Calculated properties

Q: What does PBEsol on HSE06 geometries give for a Be-for-Ga substitution next to a Sn-for-Ga substitution (Be_Ga–Sn_Ga) in β-Ga2O3 (C2/m, no. 12) (charge +1, spin 1/2, on the Ga site with 4 O at a mean 1.84 Å and the Ga site with 6 O at a mean 2.00 Å, about Cs symmetry, nucleus: Ga with 4 O at 1.83 to 1.88 Å, 3.36 Å from the atom with the most spin, mean of 2 alike)?
A: The nuclear quadrupole coupling constant (NQCC) of gallium-69 is 20.3 MHz and the atomic spin population (Voronoi partitioning) is 0.000 electrons.

Q: What does LAK on r²SCAN geometries give for an O atom (bonded to 2 Ga and 1 Zn; 2.88 Å from the defect) at an O vacancy (charge +2; the missing O was bonded to 3 Ga; nearest metals Ga at 1.7 Å, Ga at 1.9 Å, Ga at 2.5 Å, Ga at 3.3 Å and Zn at 3.3 Å) in amorphous GaZnO_x (Ga/Zn = 2/1) (remark: such values missed their lab check; a learned potential made the glass; includes a lasting rearrangement of the glass)?
A: The electric quadrupole coupling constant C_Q of the O-17 nucleus is 4.33 MHz.

Task: estimate the one-shot HSE06 on r²SCAN+rVV10 orbitals and geometries result for a substrate-free (0001) slab of 4 cation planes cut from hexagonal La2O3 (space group P-3m1) (3.9 × 3.9 × 6.1 Å cell setting, 2×2 lateral supercell, uptake of 3 NH3 per 53 Å² of each surface) (remark: not checked against measurements; sensitive to the arrangement of H).
Answer: ionization energy shift with respect to the bare film (referenced to the bulk band edge, average of both faces) -1.81 eV

Task: estimate the PBEsol on r²SCAN+rVV10 geometries result for a Pca2_1 HfO2 (100) slab in vacuum (6 cation layers) (polarization axis c, 1×2 in-plane supercell, no surface passivation, 1 Hf replaced by Ba plus 1 O vacancy per 51 Å², substitution in the cation layer nearest the surface) (remark: the same calculation in r2SCAN+rVV10 missed its lab check; the doped film is only metastable).
Answer: segregation energy of Ba from the film's middle, negative if favorable -2.791 eV per Ba

Q: What does r²SCAN ΔSCF on r²SCAN+rVV10 geometries give for an N atom (in C4H12NSi; bonded to 2 C and Si, and to Si of the surface) of reacted SiMe3(NMe2) (split into C4H12NSi (on C and Si) and CH3 (on Si)) on bare (11-20) face of 4H-SiC (coverage 0.93 × 10¹⁴ cm⁻²) (remark: not checked against measurements; other products may be lower)?
A: The XPS chemical shift of N 1s with respect to N bonded to 2 C and one Si in gaseous (dimethylamino)trimethylsilane is 1.86 eV, the initial-state component of the N 1s chemical shift with respect to N with one Si and 2 C neighbours in N,N-dimethyltrimethylsilylamine vapour is 3.75 eV and the final-state (relaxation) part of the N 1s binding-energy shift vs N bound to 2 C and one Si in gaseous (dimethylamino)trimethylsilane is -1.89 eV.

Q: What does LDA on r²SCAN+rVV10 geometries give for a short-circuited Mo(110)/Hf0.5Zr0.5O2(001)/Mo(110) capacitor with a polar Pca2_1 film (8 cation monolayers, ordered alloy, bcc Mo epitaxially strained to the film, abrupt interfaces, single domain, cubic fluorite reference for P, modified top interface (outermost cations all La, 1/2 O vacancies per outermost cation), P directed from the top electrode into the film) (remark: not checked against measurements)?
A: The top-contact Schottky barrier for electrons minus that of the stoichiometric contact is 0.66 eV.

Q: What does LAK on r²SCAN geometries give for a Ga atom (bonded to 4 O; 3.60 Å from the defect) at an O vacancy (charge +2; the missing O was bonded to 1 Ga and 2 Zn; nearest metals Zn at 2.1 Å, Ga at 2.1 Å, Zn at 2.9 Å, In at 2.9 Å and Ga at 3.1 Å) in amorphous InGaZnO4 quenched at 3 K/ps (remark: such values missed their lab check; a learned potential made the glass; includes a lasting rearrangement of the glass)?
A: The nuclear quadrupole coupling constant C_Q of ⁷¹Ga is -20.6 MHz.

Q: What does r²SCAN on PBEsol geometries give for substitutional Sb (Ir site) at the 1/2⟨110⟩ dislocation of edge character in Ir (Fm-3m, no. 225) (b = 1/2⟨110⟩, line direction ⟨112⟩, slip plane (111), defect spacing of 9.4 Å along the line) (remark: this method missed its lab check in other metals)?
A: The segregation energy to the dislocation, sign chosen so that positive means attraction is 2.12 eV.